When a vacant Ag site (Vac_Ag) in tetragonal silver indium selenide (in the growth that favours it most) is calculated with r2SCAN+rVV10 with HSE06 band edges, the formation energy ΔE_f with the Fermi level at the center of the bandgap is 0.30 eV.
When C replacing As (C_As) in BeCdSn2As4 (I-4, tetragonal) (in the growth that favours it most) is calculated with r2SCAN+rVV10 with HSE06 band edges, the charge-state 0 formation energy (E_F at the VB maximum) is 2.85 eV and the charge-state -1 formation energy (E_F at the VB maximum) is 2.87 eV.